DFT results

Calculations on Sc_Ga in GaN (chemical potentials referenced to the elemental phases) with HSE06 (remark: a hybrid suits this metal reservoir poorly; not checked against measurements) yield a ΔHf (EF = E_VBM + Eg/2) of -1.99 eV, a q minimizing the formation energy E_f(q) at EF = Eg/2 above the VBM of 0.00 e and a formation energy in the 0 charge state with the Fermi level at the valence band maximum of -1.99 eV. Calculations on the reaction [CH3O]* + Ru(tmm)(CO)3 → [CH3O]Ru(tmm)(CO)2* + CO (Ru(tmm)(CO)3 = tricarbonyl(trimethylenemethane)ruthenium) at a full inhibitor layer of trimethoxy(propyl)silane (bound by Si(nPr)(OMe)3 → SiC5H13O2* + CH3O*; 1.3 per nm²) on clean C54-TiSi₂(001) surface (surface cell area 1.57 nm², p = 10 Pa) with transition-state theory on r²SCAN+rVV10 (remark: not checked against measurements; a higher saddle may lie on the way; a spectator ligand has slipped on or left its metal; an unconfirmed saddle; the slab has a lower form; with estimated vibrations) yield a log10 of the pre-exponential factor for the reaction from the adsorbed state in s⁻¹ at 250 °C of 13.1 and a base-10 logarithm of the unimolecular rate constant from the adsorbed state in s⁻¹ at 250 °C of 2.3. Calculations on the reaction Ta(N(CH3)2)2(NH3)* → Ta(N(CH3)2)(NH3)* + N(CH3)2* on N-terminated ε-TaN(10-11) with RPBE//rev-vdW-DF2 (remark: close to its periodic image, so may depend on the cell's size) yield an activation barrier relative to the adsorbed reactant of 0.59 eV. Calculations on gaseous Ni(allyl) (name: (allyl)nickel) with ωB97M-V//ωB97X-D3(BJ) (remark: not checked against measurements; spin-contaminated) yield an IE_v of 6.87 eV. Calculations on MoNi₄ (space group I4/m) (geometry optimized at the r²SCAN level) with r²SCAN with spin–orbit coupling yield a ballistic-limit conductance per cross-sectional area, current crossing the (001) plane of 0.780 ×10¹⁵ S/m², a ballistic-limit conductance per cross-sectional area, current crossing the (100) plane of 0.639 ×10¹⁵ S/m², a ballistic-limit conductance per cross-sectional area, current crossing the (110) plane of 0.640 ×10¹⁵ S/m², a ballistic-limit conductance per cross-sectional area, current crossing the (101) plane of 0.743 ×10¹⁵ S/m² and a ballistic-limit conductance per cross-sectional area, current crossing the (111) plane of 0.719 ×10¹⁵ S/m². Calculations on CH₃CCH(ads) → CH₃CC(ads) + H(ads) on CoAl(110) with mixed Al/Co termination with rev-vdW-DF2 (remark: this method missed its lab check) yield an activation barrier relative to the adsorbed reactant of 0.99 eV and a transition-state energy referenced to the vapour-phase reactant of -1.93 eV. Calculations on an isolated neutral Mn–I atom pair (lowest state found, referenced to the free atoms) with scalar-relativistic Hartree-Fock (remark: not checked against measurements) yield an interaction energy ΔE_int at 0.3 Å of 8330.1 eV, an interaction energy ΔE_int at 0.35 Å of 5637.2 eV, an interaction energy ΔE_int at 0.4 Å of 3963.5 eV, an interaction energy ΔE_int at 0.45 Å of 2867.3 eV, an interaction energy ΔE_int at 0.5 Å of 2076.6 eV and an interaction energy ΔE_int at 0.6 Å of 1122.8 eV. Calculations on Al substituting for Mo in an amorphous Al₂O₃ capacitor with Mo(110) electrodes and 6.2 additional O atoms per nm² (interface #1, 1.0 Å from the electrode's outermost atomic layer, first shell of 6 Mo and 3 O, 8.9×10¹³/cm²) with LAK (remark: one site in one model; only its sign was checked against measurements) yield an electron barrier shift (positive for an increase in effective work function) of -0.06 eV. With HSE06 on r²SCAN geometries, we obtain for a metal with a share of the trapped electrons at interstitial H (charge -1; with two electrons trapped on metals) in amorphous In-Ga mixed oxide with a molar In-to-Ga ratio of 3:1 (remark: such values missed their lab check, which had only other elements; a learned potential made the glass; most sites may ionize in a larger cell; some sites aren't minima in HSE06; some sites include a lasting rearrangement of the glass; most sites are probably less stable than at charge +1) a mean absolute ¹¹⁵In NQCC (C_Q) for 25 sites occupied by In of 266 MHz, a lower end of the range of ¹¹⁵In C_Q magnitudes at 25 indium sites of 64 MHz, a largest ¹¹⁵In NMR quadrupolar coupling magnitude C_Q among 25 sites where the atom in question is indium of 548 MHz, a ¹¹⁵In C_Q magnitude std. dev. (1σ, 25 In sites) of 113 MHz, a 5-site mean of the magnitude of C_Q = eQV_zz/h for In-115 bound to 3 O of 359 MHz and a 13-site mean of the magnitude of C_Q = eQV_zz/h for In-115 bound to 4 O of 264 MHz. With PBEsol, we obtain for Nb3Ni2Si (space group Fd-3m) (r2SCAN structure) an average Fermi velocity of 1.49 ×10⁵ m/s. With r2SCAN, we obtain for an In atom (with a share of the trapped electrons; neighbours O at 2.12, 2.15, 2.30 and 2.31 Å; nearest metal Zn at 2.66 Å; 1.88 Å from the defect) at an O vacancy holding one H (charge -1; as H on metal; the missing O was bonded to 2 In, 1 Ga and 1 Zn; nearest metals In at 1.9 Å, Ga at 1.9 Å, Zn at 2.0 Å, In at 2.7 Å and Ga at 3.6 Å) in InGaZnO₄ quenched into the amorphous state at 270 K ps⁻¹ (remark: such values missed their lab check, which had only other elements; a learned potential made the glass; it may ionize in a larger cell; metals trap two of the electrons, and in HSE06 such forms are almost never as stable as charge +1) a C_Q (e²qQ/h) of ¹¹⁵In of -363 MHz and an electric field gradient asymmetry parameter of 0.40. Calculations on the aqueous-phase ligand exchange between [ZnCl₂(H₂O)₂] and Cl⁻ yielding [ZnCl₃(H₂O)]⁻ + H₂O with r²SCAN-D4/SMD//B3LYP-D4 with 12 explicit outer waters (remark: the same calculation in ωB97M-V/SMD missed its lab check; the method's mean absolute error on like measurements is 1.9 log units) yield a binding constant expressed as log10 K at 25 °C of -2.5.